Relaxed structures from a DFT study of these cases:
- the Σ3 (111)[1-10] symmetric tilt grain boundary in L12 Al3Sc; pulled along its normal at 0 K with the lateral lattice held, 40-site bicrystal 5.8 Å across at its narrowest with boundaries 12 Å apart
- a perfect crystal of L12 Al3Sc; pulled normal to (111) at 0 K with the lateral lattice held and no shear, in its smallest cell

They can include metastable forms, forms that only their symmetry keeps from distorting, and reference structures, such as a clean host or a free molecule. Many lattices were held, and may come from another functional. Learned potentials proposed many of the starting structures, and made any amorphous part.

A periodic cell (30 Al and 10 Sc atoms), relaxed in r2SCAN with the lattice held, which leaves a tensile stress of 0.2 GPa along z:
40
Lattice="5.7788 0 0 2.8894 5.0046 0 0 0 23.4887" pbc="T T T"
Al 1.517 0.879 0.008
Al 4.263 0.879 0.008
Al 2.89 3.257 0.008
Sc 5.779 3.339 0.008
Al 2.889 0 2.35
Sc 5.78 0.003 2.336
Al 7.221 2.506 2.35
Al 4.337 2.507 2.352
Sc 2.887 1.67 4.691
Al 5.777 1.666 4.702
Al 4.33 4.174 4.702
Al 7.223 4.173 4.702
Al 1.439 0.833 7.058
Al 4.333 0.832 7.057
Al 2.885 3.34 7.057
Sc 5.775 3.336 7.069
Al 2.884 0.001 9.41
Al 4.325 2.5 9.407
Al 7.22 2.5 9.41
Sc 8.661 5.003 9.423
Sc 2.884 1.667 11.752
Al 5.772 1.749 11.751
Al 4.398 4.127 11.752
Al 7.145 4.127 11.752
Al 2.883 0.001 14.094
Al 4.325 2.499 14.096
Al 7.22 2.5 14.093
Sc 8.66 5.003 14.08
Al 1.438 0.833 16.446
Al 4.332 0.832 16.446
Al 2.885 3.34 16.446
Sc 5.774 3.336 16.434
Sc 2.887 1.67 18.813
Al 5.777 1.666 18.801
Al 4.329 4.174 18.801
Al 7.223 4.173 18.802
Al 2.888 0 21.154
Sc 5.779 0.003 21.168
Al 4.336 2.506 21.152
Al 7.221 2.505 21.154

A periodic cell (30 Al and 10 Sc atoms), relaxed in r2SCAN with the lattice held, which leaves a tensile stress of 5.4 GPa along z:
40
Lattice="5.7788 0 0 2.8894 5.0046 0 0 0 24.1934" pbc="T T T"
Al 1.503 0.868 0.008
Al 4.274 0.868 0.008
Al 2.889 3.267 0.008
Sc 5.777 3.336 0.007
Sc 0 0 2.428
Al 4.338 2.505 2.423
Al 7.218 2.504 2.419
Al 5.777 4.999 2.419
Sc 2.887 1.667 4.826
Al 5.777 1.666 4.847
Al 4.331 4.17 4.847
Al 7.221 4.169 4.846
Al 1.442 0.833 7.266
Al 4.331 0.831 7.265
Al 2.885 3.336 7.265
Sc 5.775 3.335 7.286
Al 2.885 0.002 9.692
Al 1.444 2.498 9.692
Al 4.324 2.497 9.689
Sc 8.662 5.001 9.685
Sc 2.885 1.666 12.104
Al 5.774 1.734 12.104
Al 4.388 4.133 12.104
Al 7.159 4.133 12.104
Al 2.885 0.002 14.516
Al 1.444 2.498 14.516
Al 4.324 2.497 14.52
Sc 8.663 5.001 14.525
Al 1.442 0.833 16.943
Al 4.332 0.831 16.944
Al 2.886 3.336 16.944
Sc 5.776 3.335 16.923
Sc 2.887 1.667 19.383
Al 5.777 1.666 19.362
Al 4.331 4.17 19.362
Al 7.221 4.169 19.364
Sc 0 0 21.782
Al 4.338 2.505 21.785
Al 7.218 2.504 21.789
Al 5.777 4.999 21.789

A periodic cell (30 Al and 10 Sc atoms), relaxed in r2SCAN with the lattice held, which leaves a tensile stress of 9.3 GPa along z:
40
Lattice="5.7788 0 0 2.8894 5.0046 0 0 0 24.898" pbc="T T T"
Al 1.493 0.866 0.005
Al 4.284 0.865 0.005
Al 2.888 3.283 0.006
Sc 5.777 3.339 0.005
Sc 5.779 0.005 2.518
Al 4.34 2.511 2.494
Al 7.217 2.511 2.491
Al 5.778 5.003 2.491
Sc 2.888 1.675 4.966
Al 5.778 1.674 4.989
Al 4.334 4.177 4.989
Al 7.22 4.175 4.988
Al 1.447 0.842 7.473
Al 4.333 0.84 7.471
Al 2.888 3.343 7.471
Sc 5.778 3.343 7.494
Sc 5.777 0.006 9.942
Al 2.889 0.013 9.968
Al 1.45 2.505 9.969
Al 4.326 2.504 9.965
Sc 2.891 1.674 12.455
Al 5.78 1.73 12.455
Al 4.384 4.148 12.454
Al 7.175 4.147 12.455
Al 2.89 0.01 14.94
Al 1.451 2.502 14.94
Al 4.327 2.502 14.944
Sc 5.779 0.003 14.967
Al 1.448 0.838 17.436
Al 4.334 0.836 17.438
Al 2.889 3.339 17.438
Sc 5.78 3.339 17.415
Sc 2.89 1.669 19.943
Al 5.78 1.67 19.92
Al 4.335 4.173 19.92
Al 7.221 4.171 19.922
Sc 0.001 0.002 22.391
Al 4.342 2.509 22.414
Al 7.218 2.508 22.417
Al 5.779 5 22.417

A periodic cell (30 Al and 10 Sc atoms), relaxed in r2SCAN with the lattice held, which leaves a tensile stress of 12.1 GPa along z:
40
Lattice="5.7788 0 0 2.8894 5.0046 0 0 0 25.6027" pbc="T T T"
Al 1.482 0.859 0.002
Al 4.29 0.859 0.001
Al 2.886 3.291 0.003
Sc 5.775 3.338 0.003
Sc 5.776 0.003 2.608
Al 4.339 2.51 2.567
Al 7.212 2.51 2.566
Al 5.776 4.998 2.566
Sc 2.887 1.673 5.111
Al 5.777 1.673 5.131
Al 4.332 4.176 5.131
Al 7.219 4.174 5.13
Al 1.447 0.841 7.676
Al 4.334 0.839 7.674
Al 2.889 3.343 7.674
Sc 5.779 3.342 7.695
Al 2.891 0.016 10.241
Sc 5.781 0.007 10.196
Al 1.455 2.504 10.241
Al 4.329 2.504 10.24
Sc 2.896 1.676 12.804
Al 5.785 1.722 12.804
Al 4.381 4.155 12.803
Al 7.189 4.155 12.804
Sc 0.005 0.006 15.41
Al 2.894 0.015 15.368
Al 1.458 2.503 15.368
Al 4.331 2.504 15.368
Al 1.452 0.84 17.931
Al 4.338 0.838 17.933
Al 2.893 3.342 17.933
Sc 5.784 3.341 17.913
Sc 2.892 1.671 20.497
Al 5.782 1.671 20.476
Al 4.336 4.174 20.476
Al 7.224 4.172 20.478
Sc 5.779 0.002 22.998
Al 4.342 2.509 23.042
Al 7.216 2.509 23.043
Al 5.779 4.997 23.042

A periodic cell (30 Al and 10 Sc atoms), relaxed in r2SCAN with the lattice held, which leaves a tensile stress of 13.8 GPa along z:
40
Lattice="5.7788 0 0 2.8894 5.0046 0 0 0 26.3073" pbc="T T T"
Al 1.474 0.851 0.004
Al 4.295 0.85 0.003
Al 2.883 3.295 0.003
Sc 5.774 3.334 -0.001
Al 4.338 2.505 2.637
Al 7.211 2.507 2.64
Al 5.777 4.992 2.64
Sc 8.665 5.003 2.704
Sc 2.891 1.669 5.261
Al 5.78 1.668 5.277
Al 4.334 4.172 5.277
Al 7.225 4.172 5.277
Al 1.451 0.838 7.882
Al 4.341 0.837 7.882
Al 2.896 3.342 7.881
Sc 5.785 3.34 7.895
Sc 0.011 0.007 10.457
Al 2.9 0.018 10.516
Al 1.465 2.503 10.516
Al 4.339 2.505 10.519
Sc 2.903 1.677 13.156
Al 5.793 1.715 13.156
Al 4.382 4.16 13.156
Al 7.203 4.159 13.157
Al 2.901 0.018 15.797
Al 1.466 2.503 15.797
Al 4.339 2.505 15.794
Sc 0.012 0.007 15.854
Al 1.453 0.839 18.428
Al 4.343 0.839 18.429
Al 2.897 3.342 18.428
Sc 5.787 3.341 18.418
Sc 2.892 1.67 21.045
Al 5.782 1.669 21.036
Al 4.336 4.173 21.036
Al 7.226 4.172 21.037
Sc 8.665 5.004 23.613
Al 4.339 2.506 23.67
Al 7.212 2.508 23.666
Al 5.777 4.993 23.665

A periodic cell (30 Al and 10 Sc atoms), relaxed in r2SCAN with the lattice held, which leaves a tensile stress of 14.5 GPa along z:
40
Lattice="5.7788 0 0 2.8894 5.0046 0 0 0 27.012" pbc="T T T"
Al 1.463 0.845 0.004
Al 4.294 0.842 0.002
Al 2.876 3.297 0.003
Al 4.33 2.501 2.71
Al 7.204 2.505 2.72
Al 5.77 4.988 2.721
Sc 8.658 5 2.798
Sc 2.888 1.669 5.423
Al 5.776 1.668 5.414
Al 4.332 4.171 5.414
Al 7.224 4.172 5.415
Al 1.451 0.839 8.087
Al 4.342 0.839 8.089
Al 2.896 3.343 8.088
Sc 5.785 3.342 8.074
Sc 0.018 0.011 10.711
Al 2.905 0.023 10.774
Al 1.472 2.507 10.776
Al 4.345 2.51 10.786
Sc 2.909 1.681 13.503
Al 5.802 1.713 13.508
Al 4.383 4.17 13.508
Al 7.214 4.166 13.508
Al 2.906 0.022 16.23
Al 1.473 2.506 16.231
Al 4.346 2.51 16.22
Sc 0.019 0.011 16.305
Al 1.453 0.839 18.922
Al 4.344 0.84 18.922
Al 2.9 3.343 18.923
Sc 5.788 3.342 18.934
Sc 2.891 1.668 21.581
Al 5.78 1.668 21.6
Al 4.335 4.171 21.599
Al 7.226 4.171 21.598
Sc 8.66 4.999 24.223
Al 4.333 2.501 24.291
Al 7.206 2.504 24.282
Al 5.772 4.987 24.281
Sc 5.768 3.33 27.007

A periodic cell (30 Al and 10 Sc atoms), relaxed in r2SCAN with the lattice held, which leaves a tensile stress of 12.1 GPa along z:
40
Lattice="5.7788 0 0 2.8894 5.0046 0 0 0 27.7167" pbc="T T T"
Sc 2.892 5.004 2.081
Al 1.444 2.501 2.255
Al 4.343 2.505 2.263
Al 5.779 5.001 2.254
Al 5.781 1.657 4.819
Al 4.326 4.178 4.818
Al 7.237 4.178 4.824
Sc 2.891 1.671 6.395
Sc 5.781 3.339 7.468
Al 1.438 0.831 9.039
Al 4.349 0.83 9.043
Al 2.892 3.352 9.044
Al 2.898 0.005 11.607
Al 1.455 2.506 11.608
Al 4.334 2.501 11.598
Sc 0.006 0.003 11.781
Sc 2.903 1.673 14.345
Al 5.793 1.709 14.348
Al 4.379 4.157 14.347
Al 7.203 4.156 14.347
Al 2.9 0.009 16.907
Al 1.462 2.5 16.907
Al 4.343 2.503 16.902
Sc 0.012 0.002 17.035
Al 1.452 0.833 19.534
Al 4.346 0.832 19.535
Al 2.898 3.34 19.535
Sc 5.788 3.336 19.464
Al 5.785 1.662 22.044
Al 4.337 4.17 22.044
Al 7.231 4.169 22.045
Sc 2.895 1.666 22.114
Sc 2.891 5 24.544
Al 4.339 2.5 24.676
Al 7.22 2.503 24.671
Al 5.782 4.993 24.671
Al 1.476 0.848 27.232
Al 4.3 0.847 27.231
Al 2.887 3.295 27.232
Sc 5.777 3.331 27.232

A periodic cell (30 Al and 10 Sc atoms), relaxed in r2SCAN with the lattice held, which leaves a tensile stress of 13.4 GPa along z:
40
Lattice="5.7788 0 0 2.8894 5.0046 0 0 0 28.4213" pbc="T T T"
Sc 0.005 0 2.088
Al 1.447 2.501 2.312
Al 4.344 2.505 2.319
Al 5.781 5.004 2.308
Al 5.784 1.656 4.918
Al 4.328 4.179 4.917
Al 7.24 4.179 4.925
Sc 2.895 1.67 6.568
Sc 5.787 3.341 7.647
Al 1.44 0.832 9.286
Al 4.353 0.832 9.293
Al 2.897 3.355 9.293
Al 2.896 0.007 11.899
Al 1.451 2.509 11.902
Al 4.334 2.505 11.89
Sc 0.005 0.006 12.124
Sc 2.9 1.676 14.727
Al 5.79 1.705 14.759
Al 4.37 4.165 14.758
Al 7.207 4.163 14.754
Al 2.896 0.012 17.346
Al 1.458 2.504 17.345
Al 4.341 2.507 17.337
Sc 0.008 0.006 17.52
Sc 5.784 3.34 19.954
Al 1.444 0.834 20.052
Al 4.345 0.835 20.052
Al 2.895 3.347 20.053
Al 5.781 1.663 22.582
Al 4.331 4.174 22.582
Al 7.232 4.175 22.582
Sc 2.892 1.669 22.679
Sc 2.89 5.003 25.115
Al 4.337 2.502 25.294
Al 7.219 2.505 25.288
Al 5.78 4.997 25.288
Al 1.471 0.846 27.879
Al 4.307 0.845 27.876
Al 2.888 3.304 27.876
Sc 5.778 3.333 27.904

A periodic cell (30 Al and 10 Sc atoms), relaxed in r2SCAN with the lattice held, which leaves a tensile stress of 12.1 GPa along z:
40
Lattice="5.7788 0 0 2.8894 5.0046 0 0 0 29.126" pbc="T T T"
Sc 0.011 0.007 2.036
Al 2.899 0.005 2.3
Al 1.454 2.509 2.3
Al 4.352 2.513 2.311
Al 5.791 1.662 4.839
Al 4.333 4.187 4.839
Al 7.244 4.184 4.84
Sc 2.896 1.675 6.238
Sc 5.784 3.342 7.651
Al 1.444 0.836 8.923
Al 4.35 0.836 8.927
Al 2.898 3.352 8.927
Al 2.904 0.002 11.425
Al 1.454 2.515 11.426
Al 4.356 2.515 11.435
Sc 0.017 0.01 12.734
Sc 2.902 1.675 14.165
Al 5.795 1.642 15.594
Al 4.32 4.196 15.594
Al 7.262 4.192 15.591
Al 2.902 0.013 18.104
Al 1.464 2.504 18.103
Al 4.342 2.505 18.087
Sc 0.013 0.006 18.42
Al 1.437 0.827 20.918
Al 4.354 0.826 20.915
Sc 5.784 3.337 20.858
Al 2.895 3.355 20.915
Al 5.784 1.659 23.427
Al 4.331 4.177 23.426
Al 7.238 4.177 23.427
Sc 2.895 1.669 23.518
Sc 0.004 0.001 25.921
Al 4.343 2.506 26.088
Al 7.221 2.509 26.083
Al 5.784 4.996 26.083
Al 1.48 0.854 28.612
Al 4.309 0.851 28.616
Al 2.893 3.305 28.616
Sc 5.784 3.338 28.672

A periodic cell (30 Al and 10 Sc atoms), relaxed in r2SCAN with the lattice held, which leaves a tensile stress of 14.8 GPa along z:
40
Lattice="5.7788 0 0 2.8894 5.0046 0 0 0 27.3643" pbc="T T T"
Al 1.46 0.841 0.015
Al 4.296 0.838 0.013
Al 2.876 3.299 0.015
Al 4.33 2.501 2.755
Al 7.203 2.504 2.767
Al 5.769 4.987 2.767
Sc 8.657 4.999 2.861
Sc 2.887 1.672 5.518
Al 5.776 1.671 5.486
Al 4.331 4.174 5.487
Al 7.222 4.174 5.488
Al 1.447 0.843 8.203
Al 4.337 0.843 8.204
Al 2.892 3.345 8.203
Sc 5.781 3.346 8.157
Sc 0.012 0.014 10.845
Al 2.9 0.026 10.901
Al 1.466 2.509 10.902
Al 4.338 2.512 10.912
Sc 2.904 1.681 13.678
Al 5.796 1.71 13.688
Al 4.375 4.171 13.687
Al 7.211 4.168 13.69
Al 4.342 2.508 16.441
Sc 0.015 0.009 16.533
Al 2.903 0.021 16.451
Al 1.469 2.504 16.454
Al 1.452 0.836 19.163
Al 4.342 0.837 19.163
Al 2.898 3.339 19.163
Sc 5.787 3.339 19.204
Sc 2.889 1.665 21.832
Al 5.778 1.666 21.889
Al 4.334 4.167 21.888
Al 7.223 4.167 21.888
Sc 8.658 4.994 24.537
Al 4.332 2.496 24.591
Al 7.204 2.499 24.58
Al 5.77 4.982 24.577
Sc 5.768 3.328 27.356

A periodic cell (30 Al and 10 Sc atoms), relaxed in r2SCAN with the lattice held, which leaves a tensile stress of 11.7 GPa along z:
40
Lattice="5.7788 0 0 2.8894 5.0046 0 0 0 27.5405" pbc="T T T"
Al 1.473 0.854 0.476
Al 4.294 0.852 0.476
Al 2.882 3.298 0.476
Sc 5.773 3.336 0.475
Al 4.333 2.506 3.021
Al 7.213 2.509 3.025
Al 5.776 4.999 3.025
Sc 5.774 0.001 3.147
Sc 2.888 1.672 5.571
Al 5.777 1.669 5.638
Al 4.33 4.176 5.639
Al 7.223 4.175 5.637
Al 1.446 0.839 8.141
Al 4.338 0.838 8.14
Al 2.891 3.344 8.14
Sc 5.78 3.342 8.206
Sc 0.005 0.007 10.633
Al 2.893 0.014 10.75
Al 1.456 2.504 10.75
Al 4.336 2.507 10.754
Sc 2.897 1.676 13.299
Al 5.788 1.715 13.303
Al 4.376 4.16 13.303
Al 7.196 4.158 13.303
Sc 0.004 0.005 15.854
Al 2.895 0.009 16.022
Al 1.452 2.508 16.02
Al 4.332 2.504 16.025
Al 1.436 0.832 18.575
Al 4.347 0.831 18.571
Al 2.891 3.353 18.571
Sc 5.78 3.339 20.116
Sc 2.891 1.672 21.199
Al 5.78 1.659 22.746
Al 4.324 4.181 22.747
Al 7.235 4.18 22.744
Al 4.339 2.508 25.288
Al 7.218 2.504 25.295
Al 5.775 5.003 25.295
Sc 5.777 0.002 25.467

A periodic cell (30 Al and 10 Sc atoms), relaxed in PBEsol with the lattice held, which leaves a compressive stress of 0.0 GPa along z:
40
Lattice="5.7614 0 0 2.8807 4.9895 0 0 0 23.4182" pbc="T T T"
Al 1.504 0.864 -0.001
Al 4.267 0.865 -0.001
Al 2.885 3.257 -0.001
Sc 5.765 3.325 -0.001
Al 1.441 2.494 2.336
Al 4.328 2.495 2.338
Sc 2.885 4.988 2.328
Al 5.765 4.985 2.335
Sc 2.883 1.661 4.667
Al 5.764 1.658 4.681
Al 4.321 4.157 4.681
Al 7.205 4.156 4.68
Al 1.439 0.827 7.027
Al 4.323 0.826 7.026
Al 2.88 3.325 7.026
Sc 5.761 3.323 7.041
Al 1.442 2.489 9.372
Al 4.316 2.488 9.37
Sc 2.878 4.984 9.378
Al 5.76 4.988 9.372
Sc 2.879 1.658 11.708
Al 5.759 1.726 11.708
Al 4.377 4.119 11.708
Al 7.14 4.119 11.708
Al 1.442 2.489 14.044
Al 4.316 2.488 14.047
Sc 2.878 4.984 14.038
Al 5.76 4.988 14.045
Al 1.439 0.827 16.39
Al 4.323 0.826 16.39
Al 2.88 3.326 16.39
Sc 5.761 3.323 16.376
Sc 2.883 1.661 18.75
Al 5.764 1.658 18.735
Al 4.321 4.157 18.735
Al 7.205 4.156 18.736
Al 1.441 2.494 21.081
Al 4.328 2.495 21.079
Sc 2.885 4.988 21.088
Al 5.765 4.985 21.081

A periodic cell (30 Al and 10 Sc atoms), relaxed in PBEsol with the lattice held, which leaves a tensile stress of 5.0 GPa along z:
40
Lattice="5.7614 0 0 2.8807 4.9895 0 0 0 24.1208" pbc="T T T"
Al 1.483 0.859 0.001
Al 4.268 0.859 0.001
Al 2.875 3.271 0
Sc 5.755 3.325 0
Sc 5.757 0 2.421
Al 4.321 2.497 2.409
Al 7.192 2.496 2.406
Al 5.756 4.983 2.406
Sc 2.874 1.662 4.804
Al 5.755 1.661 4.826
Al 4.313 4.158 4.827
Al 7.194 4.156 4.825
Al 1.433 0.83 7.236
Al 4.315 0.829 7.234
Al 2.873 3.326 7.234
Sc 5.754 3.325 7.257
Sc 8.632 4.986 9.64
Al 2.872 0.003 9.655
Al 4.307 2.489 9.651
Al 7.198 2.49 9.655
Sc 2.872 1.661 12.061
Al 5.752 1.716 12.061
Al 4.36 4.127 12.061
Al 7.145 4.128 12.061
Al 2.872 0.002 14.467
Al 4.307 2.489 14.47
Al 7.197 2.49 14.467
Sc 8.632 4.986 14.482
Al 1.433 0.83 16.886
Al 4.314 0.828 16.887
Al 2.872 3.326 16.888
Sc 5.754 3.325 16.864
Sc 2.874 1.662 19.318
Al 5.755 1.66 19.295
Al 4.313 4.157 19.295
Al 7.194 4.156 19.297
Sc 5.757 0 21.702
Al 4.321 2.497 21.712
Al 7.191 2.497 21.715
Al 5.755 4.984 21.715

A periodic cell (30 Al and 10 Sc atoms), relaxed in PBEsol with the lattice held, which leaves a tensile stress of 8.7 GPa along z:
40
Lattice="5.7614 0 0 2.8807 4.9895 0 0 0 24.8233" pbc="T T T"
Al 1.47 0.848 0.002
Al 4.272 0.848 0.002
Al 2.871 3.275 0.002
Sc 5.751 3.32 0.002
Al 4.319 2.493 2.484
Al 7.187 2.492 2.482
Al 5.753 4.977 2.481
Sc 8.634 4.984 2.513
Sc 2.872 1.657 4.947
Al 5.753 1.658 4.971
Al 4.312 4.153 4.972
Al 7.191 4.151 4.97
Al 1.435 0.828 7.445
Al 4.314 0.826 7.443
Al 2.872 3.321 7.443
Sc 5.754 3.321 7.468
Al 2.873 0.002 9.933
Al 1.438 2.487 9.935
Al 4.307 2.486 9.931
Sc 8.634 4.984 9.901
Sc 2.875 1.659 12.414
Al 5.755 1.704 12.414
Al 4.354 4.131 12.414
Al 7.156 4.131 12.413
Al 2.873 0.002 14.893
Al 1.439 2.486 14.894
Al 4.307 2.486 14.896
Sc 8.634 4.984 14.924
Al 1.435 0.828 17.381
Al 4.314 0.826 17.384
Al 2.873 3.322 17.384
Sc 5.754 3.322 17.359
Sc 2.872 1.658 19.879
Al 5.753 1.658 19.855
Al 4.312 4.153 19.855
Al 7.191 4.151 19.856
Al 4.319 2.493 22.342
Al 7.187 2.493 22.346
Al 5.753 4.977 22.345
Sc 8.634 4.984 22.313

A periodic cell (30 Al and 10 Sc atoms), relaxed in PBEsol with the lattice held, which leaves a tensile stress of 11.5 GPa along z:
40
Lattice="5.7614 0 0 2.8807 4.9895 0 0 0 25.5259" pbc="T T T"
Al 1.458 0.838 -0.001
Al 4.275 0.838 -0.001
Al 2.866 3.277 -0.001
Sc 5.747 3.314 -0.001
Al 4.315 2.488 2.556
Al 7.182 2.488 2.555
Al 5.749 4.97 2.555
Sc 8.63 4.979 2.603
Sc 2.87 1.654 5.092
Al 5.751 1.653 5.113
Al 4.31 4.149 5.114
Al 7.189 4.147 5.112
Al 1.434 0.825 7.649
Al 4.313 0.823 7.647
Al 2.872 3.319 7.647
Sc 5.754 3.318 7.668
Al 2.875 0.002 10.205
Al 1.442 2.483 10.205
Al 4.309 2.484 10.204
Sc 8.636 4.983 10.159
Sc 2.877 1.658 12.761
Al 5.758 1.695 12.762
Al 4.349 4.134 12.762
Al 7.166 4.134 12.762
Al 2.875 0.002 15.318
Al 1.442 2.483 15.318
Al 4.309 2.483 15.318
Sc 8.636 4.982 15.367
Al 1.434 0.824 17.875
Al 4.314 0.823 17.877
Al 2.873 3.319 17.877
Sc 5.754 3.318 17.854
Sc 2.87 1.653 20.432
Al 5.751 1.653 20.41
Al 4.31 4.149 20.41
Al 7.19 4.147 20.411
Sc 8.63 4.978 22.92
Al 4.316 2.487 22.968
Al 7.182 2.488 22.969
Al 5.749 4.97 22.969

A periodic cell (30 Al and 10 Sc atoms), relaxed in PBEsol with the lattice held, which leaves a tensile stress of 13.2 GPa along z:
40
Lattice="5.7614 0 0 2.8807 4.9895 0 0 0 26.2284" pbc="T T T"
Al 4.313 2.486 2.626
Al 7.18 2.488 2.629
Al 5.748 4.967 2.629
Sc 8.628 4.977 2.692
Sc 2.871 1.653 5.241
Al 5.752 1.652 5.255
Al 4.311 4.149 5.255
Al 7.192 4.148 5.255
Al 1.437 0.825 7.853
Al 4.318 0.824 7.852
Al 2.877 3.321 7.852
Sc 5.758 3.32 7.866
Sc 2.882 4.986 10.414
Al 2.882 0.006 10.479
Al 1.45 2.486 10.478
Al 4.316 2.487 10.481
Sc 2.885 1.661 13.111
Al 5.766 1.693 13.112
Al 4.353 4.141 13.11
Al 7.178 4.14 13.111
Al 2.882 0.007 15.744
Al 1.449 2.486 15.743
Al 4.316 2.487 15.74
Sc 2.882 4.987 15.808
Al 1.437 0.826 18.369
Al 4.318 0.825 18.369
Al 2.877 3.321 18.37
Sc 5.758 3.32 18.354
Sc 2.871 1.654 20.981
Al 5.752 1.653 20.965
Al 4.311 4.149 20.966
Al 7.192 4.148 20.966
Sc 8.628 4.977 23.527
Al 4.313 2.486 23.596
Al 7.18 2.488 23.592
Al 5.748 4.968 23.592
Al 1.452 0.834 26.225
Al 4.277 0.833 26.224
Al 2.864 3.281 26.225
Sc 5.745 3.313 26.225

A periodic cell (30 Al and 10 Sc atoms), relaxed in PBEsol with the lattice held, which leaves a tensile stress of 14.1 GPa along z:
40
Lattice="5.7614 0 0 2.8807 4.9895 0 0 0 26.931" pbc="T T T"
Al 4.307 2.48 2.7
Al 7.174 2.483 2.709
Al 5.743 4.961 2.708
Sc 8.623 4.971 2.786
Sc 2.87 1.649 5.4
Al 5.75 1.648 5.395
Al 4.31 4.144 5.394
Al 7.192 4.145 5.394
Sc 5.758 3.318 8.049
Al 1.436 0.822 8.056
Al 4.319 0.823 8.058
Al 2.878 3.319 8.057
Al 2.886 0.007 10.74
Al 1.455 2.486 10.741
Al 4.322 2.488 10.75
Sc 2.888 4.987 10.668
Sc 2.89 1.661 13.453
Al 5.773 1.689 13.459
Al 4.355 4.145 13.459
Al 7.187 4.142 13.46
Al 2.887 0.007 16.168
Al 1.456 2.485 16.17
Al 4.323 2.488 16.161
Sc 2.888 4.986 16.256
Al 1.438 0.822 18.862
Al 4.321 0.822 18.861
Al 2.88 3.319 18.86
Sc 5.76 3.318 18.861
Al 5.752 1.649 21.521
Sc 2.872 1.65 21.518
Al 4.311 4.145 21.522
Al 7.194 4.146 21.521
Sc 8.624 4.972 24.129
Al 4.309 2.48 24.218
Al 7.176 2.483 24.211
Al 5.745 4.962 24.21
Al 1.444 0.827 26.923
Al 4.276 0.824 26.924
Al 2.858 3.281 26.924
Sc 5.741 3.308 26.926

A periodic cell (30 Al and 10 Sc atoms), relaxed in PBEsol with the lattice held, which leaves a tensile stress of 14.7 GPa along z:
40
Lattice="5.7614 0 0 2.8807 4.9895 0 0 0 27.6335" pbc="T T T"
Al 1.44 0.824 0.003
Al 4.278 0.821 0.002
Al 2.856 3.285 0.004
Al 4.306 2.479 2.787
Al 7.174 2.482 2.8
Al 5.742 4.962 2.8
Sc 8.622 4.971 2.909
Al 5.75 1.649 5.539
Al 4.309 4.145 5.539
Al 7.193 4.146 5.542
Sc 2.87 1.65 5.587
Sc 5.757 3.317 8.211
Al 1.434 0.821 8.269
Al 4.318 0.822 8.272
Al 2.877 3.317 8.272
Sc 2.887 4.987 10.917
Al 2.886 0.007 10.994
Al 1.454 2.487 10.995
Al 4.323 2.489 11.01
Sc 2.886 1.659 13.805
Al 5.77 1.682 13.813
Al 4.348 4.145 13.812
Al 7.185 4.142 13.812
Al 2.884 0.006 16.619
Al 1.452 2.486 16.618
Al 4.32 2.488 16.605
Sc 2.885 4.986 16.711
Al 1.433 0.821 19.346
Al 4.315 0.822 19.344
Al 2.875 3.317 19.345
Sc 5.755 3.317 19.41
Sc 2.867 1.649 22.013
Al 5.748 1.648 22.09
Al 4.307 4.144 22.09
Al 7.189 4.144 22.089
Sc 8.618 4.969 24.742
Al 4.303 2.478 24.818
Al 7.171 2.48 24.804
Al 5.739 4.96 24.804
Sc 5.74 3.307 27.617

A periodic cell (30 Al and 10 Sc atoms), relaxed in PBEsol with the lattice held, which leaves a tensile stress of 14.9 GPa along z:
40
Lattice="5.7614 0 0 2.8807 4.9895 0 0 0 27.9848" pbc="T T T"
Al 4.285 0.827 0.005
Al 4.303 2.484 2.846
Al 7.17 2.486 2.867
Al 5.738 4.969 2.86
Sc 8.619 4.976 2.968
Al 5.747 1.653 5.609
Al 4.306 4.149 5.609
Al 7.189 4.15 5.608
Sc 2.867 1.654 5.719
Sc 5.753 3.321 8.269
Al 1.43 0.826 8.385
Al 4.313 0.826 8.393
Al 2.873 3.321 8.392
Sc 0.005 0.002 11.05
Al 2.884 0.011 11.107
Al 1.451 2.491 11.11
Al 4.321 2.494 11.127
Sc 2.883 1.663 13.981
Al 5.767 1.684 13.995
Al 7.184 4.146 14
Al 4.342 4.15 14.001
Al 2.886 0.01 16.844
Al 1.453 2.491 16.844
Al 4.322 2.493 16.83
Sc 0.006 0.001 16.955
Al 1.434 0.825 19.593
Al 4.318 0.826 19.591
Al 2.877 3.322 19.589
Sc 5.757 3.321 19.676
Sc 2.871 1.655 22.248
Al 5.751 1.654 22.358
Al 4.31 4.15 22.359
Al 7.192 4.151 22.355
Sc 8.621 4.975 25.015
Al 4.305 2.483 25.101
Al 7.174 2.485 25.087
Al 5.741 4.967 25.082
Al 1.442 0.832 27.977
Al 2.859 3.295 27.979
Sc 5.744 3.315 27.957

A periodic cell (30 Al and 10 Sc atoms), relaxed in PBEsol with the lattice held, which leaves a tensile stress of 13.0 GPa along z:
40
Lattice="5.7614 0 0 2.8807 4.9895 0 0 0 28.1604" pbc="T T T"
Sc 5.752 0 2.113
Al 4.315 2.496 2.311
Al 7.191 2.493 2.303
Al 5.75 4.988 2.304
Al 5.754 1.647 4.918
Al 4.3 4.166 4.919
Al 7.207 4.165 4.924
Sc 2.873 1.663 6.484
Sc 5.756 3.327 7.574
Al 1.421 0.825 9.133
Al 4.329 0.825 9.14
Al 2.874 3.343 9.139
Al 4.312 2.494 11.749
Al 2.877 0.002 11.756
Al 7.198 2.497 11.755
Sc 5.756 0.001 11.943
Sc 2.881 1.668 14.579
Al 5.763 1.694 14.556
Al 7.178 4.149 14.554
Al 4.345 4.151 14.556
Al 2.878 0.01 17.169
Al 1.443 2.494 17.17
Al 4.317 2.497 17.163
Sc 5.76 0.004 17.32
Al 1.431 0.832 19.841
Al 4.317 0.832 19.84
Al 2.874 3.331 19.841
Sc 5.755 3.328 19.763
Al 5.752 1.66 22.38
Al 4.309 4.159 22.38
Al 7.195 4.159 22.38
Sc 2.872 1.663 22.459
Sc 8.629 4.987 24.897
Al 4.311 2.494 25.059
Al 7.184 2.497 25.052
Al 5.75 4.981 25.053
Sc 5.747 3.323 27.643
Al 1.449 0.842 27.665
Al 4.283 0.841 27.663
Al 2.865 3.297 27.663
